Ba5Y3Se8 (space group #166) by DFT-r2SCAN => bulk modulus 53 GPa